Computed values

formula & space group & functional & result \\
\hline
K3Ba2OsO6 & C2/m, monoclinic & DFT (r2SCAN) & nearest neighbours (Os–O) 2.02 Å; nearest neighbours (K–O) 2.62 Å; nearest neighbours (Ba–O) 2.64 Å \\
Cs2HgZn2H6 & P-1 & DFT (r2SCAN) & nearest neighbours (Zn–H) 1.59 Å; nearest neighbours (Cs–H) 3.05 Å; nearest neighbours (Hg–H) 3.08 Å \\
Ba2LuTaO6 & Fm-3m & DFT (r2SCAN) & nearest neighbours (Ta–O) 2.00 Å; nearest neighbours (Lu–O) 2.20 Å; nearest neighbours (Ba–O) 2.97 Å \\
RbFeMo2O8 & P-3, trigonal & r2SCAN+U & nearest neighbours (Mo–O) 1.72 Å; nearest neighbours (Fe–O) 2.00 Å; nearest neighbours (Rb–O) 3.07 Å \\
Ti3V4Mo2 & C2/m, monoclinic & DFT (r2SCAN) & nearest neighbours (V–Mo) 2.57 Å; nearest neighbours (Ti–Mo) 2.68 Å \\
Rb2Si3B2O10 & Fdd2, orthorhombic & DFT (r2SCAN) & nearest neighbours (B–O) 1.46 Å; nearest neighbours (Si–O) 1.60 Å; nearest neighbours (Rb–O) 2.98 Å \\
C16H10O6 & P21/c, monoclinic & r2SCAN+rVV10 & nearest neighbours (H–O) 0.99 Å; nearest neighbours (C–H) 1.08 Å; nearest neighbours (C–O) 1.22 Å; nearest neighbours (C–C) 1.38 Å \\
HfIr6Zn5 & Cmmm, orthorhombic & DFT (r2SCAN) & nearest neighbours (Ir–Zn) 2.57 Å; nearest neighbours (Hf–Ir) 2.68 Å \\
ScZn4 & I4/mmm, tetragonal & DFT (r2SCAN) & nearest neighbours (Zn–Zn) 2.36 Å; nearest neighbours (Sc–Zn) 2.95 Å \\
Be2ICl3 & Cm, monoclinic & r2SCAN+rVV10 & nearest neighbours (Be–Cl) 2.02 Å; nearest neighbours (Be–I) 2.42 Å \\
CuMnSe4 & P21/c, monoclinic & DFT (r2SCAN) & nearest neighbours (Se–Se) 2.36 Å; nearest neighbours (Cu–Se) 2.58 Å; nearest neighbours (Mn–Se) 2.65 Å \\
Ag2PdGeSe4 & I-4 & r2SCAN+rVV10 & nearest neighbours (Ge–Se) 2.40 Å; nearest neighbours (Pd–Se) 2.47 Å; nearest neighbours (Ag–Se) 2.59 Å \\
La2AcPuO8 & P2/m & r2SCAN+U & nearest neighbours (Pu–O) 1.93 Å; nearest neighbours (La–O) 2.35 Å; nearest neighbours (Ac–O) 2.47 Å \\
Li5PaSe5 & C2/m & DFT (r2SCAN) & nearest neighbours (Li–Se) 2.56 Å; nearest neighbours (Pa–Se) 2.73 Å \\
Sc4O4S3 & Amm2, orthorhombic & DFT (r2SCAN) & nearest neighbours (Sc–O) 2.05 Å; nearest neighbours (S–S) 2.12 Å; nearest neighbours (Sc–S) 2.70 Å \\
K2MnGeF6 & R-3, rhombohedral & r2SCAN+U & nearest neighbours (Mn–F) 2.11 Å; nearest neighbours (Ge–F) 2.22 Å; nearest neighbours (K–F) 2.69 Å \\
La6Al2SiSe14 & P3, trigonal & r2SCAN+rVV10 & nearest neighbours (Si–Se) 2.25 Å; nearest neighbours (Al–Se) 2.33 Å; nearest neighbours (La–Se) 2.97 Å \\
La3Pt3In8 & C2/m, monoclinic & DFT (r2SCAN) & nearest neighbours (Pt–In) 2.68 Å; nearest neighbours (La–In) 3.29 Å \\
OsBr2Cl2 & Cmmm & r2SCAN+rVV10 & nearest neighbours (Os–Cl) 2.27 Å; nearest neighbours (Os–Br) 2.52 Å \\
MgCo2F6 & R3 & r2SCAN+U & nearest neighbours (Mg–F) 1.96 Å; nearest neighbours (Co–F) 2.01 Å \\
K2NiCl5 & I4mm, tetragonal & r2SCAN+U+rVV10 & nearest neighbours (Ni–Cl) 2.23 Å; nearest neighbours (K–Cl) 3.27 Å \\
MoNi2Pd5 & Pbam & DFT (r2SCAN) & nearest neighbours (Ni–Pd) 2.60 Å; nearest neighbours (Mo–Ni) 2.63 Å; nearest neighbours (Mo–Pd) 2.65 Å \\
SrPdGa11 & C2/m & DFT (r2SCAN) & nearest neighbours (Ga–Ga) 2.60 Å; nearest neighbours (Pd–Ga) 2.60 Å; nearest neighbours (Sr–Ga) 3.34 Å \\
Bi6ScNb3O18 & P1, triclinic & DFT (r2SCAN) & nearest neighbours (Nb–O) 1.82 Å; nearest neighbours (Sc–O) 1.98 Å; nearest neighbours (Bi–O) 2.14 Å \\